Computed values

crystal  functional  remark  Allen-Feldman thermal conductivity at 300 K [W m⁻¹ K⁻¹]  thermal diffusivity at 300 K [mm²/s]
non-crystalline Hf17.6La7.6Zr6.1Al4.7O60.1N3.8  r2SCAN+rVV10  a learned potential made the glass; this method failed its lab check; its conductivities tend to be low  0.770  0.327